Computed values

Q: What does ωB97M-V/C-PCM//B3LYP-D4 give for the Ge(OH)3-NH2 + HF2⁻ reaction in water (Ge–N cleavage, cluster model of an oxidized Ge nitride surface) (extra explicit waters: 3, etchant: 1 M, mechanism: associative, path: alternative to the lowest found) (remark: this method missed its lab check)?
A: The Gibbs free energy barrier at 25 °C (largest rise from the reactants or any preceding minimum) is 34.9 kJ/mol.

Q: What does LC-ωPBE-D3(BJ)/SMD//B3LYP-D4 give for Sc-O bond breaking by OH⁻(aq) in Sc2O3 modeled as a Sc(OH)2(H2O)-OSc(OH)2(H2O) cluster (3 additional explicit water molecules, 1 M etchant, hydrolysis) (remark: this method missed its lab check; the metal has fewer neighbors than in many solids, so may react far more easily than its film; the metal may hold too few waters; ωB97M-V's barriers on metals are below measured ones; forms with a further bridge, which can be much lower, were left out)?
A: The Gibbs free energy barrier at 25 °C (largest rise from the reactants or any preceding minimum) is 52.1 kJ/mol and the log10 of the per-bond transition state theory rate in s⁻¹ at 25 °C in 1 M etchant is 3.7.

Q: What does PBE0-D3(BJ)/SMD//B3LYP-D4 give for the aqueous cleavage of the Si-Si bond of SiH2(OH)-SiH2SiH3 (a cluster model of silicon) by HF (3 further explicit waters, etchant at 1 mol/L, an alternative to the lowest path found, associative path) (remark: this method missed its lab check)?
A: The Gibbs free energy barrier at 25 °C (largest rise from the reactants or any preceding minimum) is 82.2 kJ/mol.

Task: estimate the PBE0-D3(BJ)/SMD//B3LYP-D4 result for the aqueous cleavage of the Si-N bond of Si(OH)2-NH in the ring Si(OH)2NH(SiH2NH)3 (a cluster model of silicon nitride) by F⁻ (3 further explicit waters, etchant at 1 mol/L, an alternative to the lowest path found, associative path) (remark: this method missed its lab check; ωB97M-V's Si-N barriers are far below those from measured etch rates).
Answer: Gibbs free energy barrier at 25 °C (largest rise from the reactants or any preceding minimum) 77.1 kJ/mol

Q: What does ωB97M-V/C-PCM//B3LYP-D4 give for the aqueous cleavage of the Si-Si bond of SiH-Si under the dimer of a nine-atom cage cut from Si(100) and capped with H (a cluster model of silicon) by water (3 further explicit waters, in pure water, direct path with no adduct) (remark: this method missed its lab check)?
A: The Gibbs free energy barrier at 25 °C (largest rise from the reactants or any preceding minimum) is 142.0 kJ/mol and the common logarithm of the transition-state theory (TST) rate per bond per second in pure water at 25 °C is -12.1.

Q: What does ωB97M-V/C-PCM//B3LYP-D4 give for the hydrolysis of the Si-H bond of Si(GeH3)2(OH)-H (SiGe cluster model) in water (3 additional explicit water molecules, pure water, direct pathway without an adduct, not the lowest path found) (remark: this method missed its lab check)?
A: The Gibbs free energy barrier at 25 °C (largest rise from the reactants or any preceding minimum) is 117.2 kJ/mol.

Q: What does ωB97M-V/SMD//B3LYP-D4 give for the aqueous oxidation of the Si-H bond of Si(SiH3)(PH2)(OH)-H (a cluster model of silicon with phosphorus) by HO2⁻ (3 additional explicit water molecules, 1 M etchant, stepwise oxidation) (remark: this method missed its lab check; probably too high, as this functional overestimates saddles with a long O-O bond)?
A: The Gibbs free energy barrier at 25 °C (largest rise from the reactants or any preceding minimum) is 58.8 kJ/mol, the log10 of the per-bond transition state theory rate in s⁻¹ at 25 °C in 1 M etchant is 2.5 and the base-10 logarithm of the second-order rate constant per bond in L/(mol·s) from the Eyring equation at 25 °C and infinite dilution is 3.9.

Task: estimate the r2SCAN-D4/SMD//B3LYP-D4 result for splitting of Si(OSiH3)(OH)2–CH3 (a cluster mimicking low-k organosilica) at the Si–C bond by OH⁻ under aqueous conditions (3 extra explicit H2O, [etchant] = 1 M, associative pathway) (remark: this method missed its lab check; B3LYP-D4 and ωB97M-V disagree, so the saddle may be misplaced).
Answer: Gibbs free energy barrier at 25 °C (largest rise from the reactants or any preceding minimum) 131.7 kJ/mol and log10 of the per-bond transition state theory rate in s⁻¹ at 25 °C in 1 M etchant -10.3

Q: What does ωB97M-V/C-PCM//B3LYP-D4 give for germanium-silicon bond oxidation by an aqueous etchant of H2O2 plus HF in the GeH2(SiH3)-SiH3 cluster used to model SiGe (3 extra waters included explicitly, relative to the preassociated etchant at 1 M, single-step oxidation path) (remark: this method missed its lab check; ωB97M-V's barriers for Ge and SiGe are far above those from measured etch rates)?
A: The Gibbs free energy barrier at 25 °C (largest rise from the reactants or any preceding minimum) is 127.5 kJ/mol and the log10 of the Eyring rate constant per bond (s⁻¹) at 25 °C and 1 M preassociated etchant is -9.5.

Q: What does ωB97M-V/SMD//B3LYP-D4 give for the SiH2(OH)–OSiH3 + HF reaction in water (Si–O cleavage, cluster model of hydrogen silsesquioxane) (3 extra explicit H2O, [etchant] = 1 M, associative pathway) (remark: this method missed its lab check)?
A: The Gibbs free energy barrier at 25 °C (largest rise from the reactants or any preceding minimum) is 47.2 kJ/mol, the log10 of the per-bond transition state theory rate in s⁻¹ at 25 °C in 1 M etchant is 4.5 and the base-10 logarithm of the second-order rate constant per bond in L/(mol·s) from the Eyring equation at 25 °C and infinite dilution is 4.5.

Task: estimate the PBE0-D3(BJ)/SMD//B3LYP-D4 result for F⁻-induced Ge–Si bond scission in the SiGe model cluster Ge(SiH3)(OH)2-SiH3 in water (6 extra explicit H2O, [etchant] = 1 M, direct route, no adduct) (remark: this method missed its lab check; ωB97M-V's barriers for Ge and SiGe are far above those from measured etch rates).
Answer: Gibbs free energy barrier at 25 °C (largest rise from the reactants or any preceding minimum) 122.3 kJ/mol and log10 of the per-bond transition state theory rate in s⁻¹ at 25 °C in 1 M etchant -8.6

Task: estimate the PBE0-D3(BJ)/SMD//B3LYP-D4 result for H3PO4-promoted Si–N hydrolysis of the silicon nitride model cluster Si(NHSiH3)2(NH2)-NHSiH3 in water (extra explicit waters: 3, etchant: 1 M, mechanism: associative, path: alternative to the lowest found) (remark: this method missed its lab check; ωB97M-V's Si-N barriers are far below those from measured etch rates).
Answer: Gibbs free energy barrier at 25 °C (largest rise from the reactants or any preceding minimum) 35.0 kJ/mol